- Y₃Ni₂Ge₃Si in I4₁md, #109: r2SCAN meta-GGA energy of formation -0.78 eV/atom
- CsSn2Cl5 in I4/mcm: r2SCAN+rVV10 energy of formation -1.55 eV/atom
- Th₃Ni₄Sb₄ in I4̄2m, #121: r2SCAN meta-GGA energy of formation -0.68 eV/atom
- SrGaGeH in P3m1, #156: DFT (PBE) energy of formation -0.48 eV/atom
- 3R-NbS2 in R3m: r2SCAN+D4 energy of formation -1.23 eV/atom; vs measured: NbS2 (phase not stated): formation enthalpy -356 kJ/mol, or -1.23 eV/atom (298.15 K)
- Cs₂RhCl₄F₂ in I4/mmm, #139: r2SCAN+rVV10 energy of formation -1.85 eV/atom
- RbCu₂O₂ in Cmcm, #63: r2SCAN meta-GGA energy of formation -0.92 eV/atom
- WIBr₂ in Cmcm, #63: r2SCAN+U+rVV10 energy of formation -0.50 eV/atom
- GeSb₄Se₄ in P3̄m1, #164: r2SCAN+D4 energy of formation -0.17 eV/atom
- CeIrGe in I4₁md, #109: r2SCAN meta-GGA energy of formation -0.89 eV/atom
- SrP₂O₆ in Pc, #7: r2SCAN meta-GGA energy of formation -2.68 eV/atom; vs measured: SrP2O6 (phase not stated): formation enthalpy -587.5 kcal/mol (derived from vapour pressure data, Knudsen effusion)
- Th3Ni2PtAl3 in P-62m: r2SCAN meta-GGA energy of formation -0.78 eV/atom
- CdBe₄S₅ in I4̄m2, #119: DFT (PBE) energy of formation -0.93 eV/atom
- CaTi₂Se₄ in C2/m, #12: r2SCAN meta-GGA energy of formation -1.59 eV/atom
- Ba₂NiAsO₆ in R3̄m, #166: r2SCAN+U energy of formation -2.19 eV/atom
- Eu3Cr2O7 in I4/mmm: r2SCAN meta-GGA energy of formation -2.95 eV/atom
- Th₂Co₁₅Cu₂ in R3̄m, #166: r2SCAN meta-GGA energy of formation -0.05 eV/atom
- Li₄Ba₂PbO₆ in P2₁/m, #11: r2SCAN meta-GGA energy of formation -2.00 eV/atom
- Pd₇As₂Te₂ in Imm2, #44: r2SCAN meta-GGA energy of formation -0.27 eV/atom
- Rb₂Mn₃Te₄ in Ibam, #72: r2SCAN+rVV10 energy of formation -0.91 eV/atom
- NaRuP3 in P213: r2SCAN+rVV10 energy of formation -0.43 eV/atom
- Cs₃Cr₃Bi₇Sb₂ in P1, #1: r2SCAN meta-GGA energy of formation -0.18 eV/atom
- ScPt₂Ga in P6₃/mmc, #194: r2SCAN meta-GGA energy of formation -1.11 eV/atom
- K₂ZnPdF₆ in Fm3̄m, #225: r2SCAN meta-GGA energy of formation -2.46 eV/atom